Calculated properties

1. SrLa₂ZrO₆ (R3), vanadium on the Zr site, substitution level 1/4: r2SCAN cell spin magnetic moment 1 Bohr magnetons, maximum local spin moment 0.841 Bohr magnetons
2. In₆GaAlN₈ (Pm), neutral interstitial N, supercell of 32 atoms: vdW-DF2 cell spin magnetic moment 1.03 Bohr magnetons, maximum local spin moment 0.379 Bohr magnetons